Computed values

With DFT (PBEsol), we obtain for CsRbAl2Cl6 (space group F-43m) a volume of 27.4 Å³ per atom. Calculations on AgAlSSe (space group R3m) with revPBE+D3(BJ) yield a volume of 22.7 Å³ per atom. With r2SCAN meta-GGA, we obtain for ordered W0.75Mo0.25O3 (space group Pmm2) (biaxially strained by +1.6% in the (001) plane) an energy relative to the unstrained cell of 9.895 meV/atom and a mean in-plane stress, positive in tension of 7.095 GPa. With DFT-LDA, we obtain for SrAgAs (space group P63/mmc) (+2.4% uniaxial strain along [1-100], other dimensions held) (remark: doubtful: differences from other cells or methods may come from unequal k-meshes, smearings or other settings) a lowest optical phonon at the zone centre (negative if imaginary) of 43.63 cm⁻¹.